With MACE-MPA-0+D3(BJ) (machine-learned potential), we obtain for SnPtSSe3 (Cm) a volume per atom of 22.9 Å^3/atom.